DFT results

Hf2Zr3Ti3Si8 in Pmm2, at 3 GPa; GGA-PBEsol; volume 16.0 Å³/atom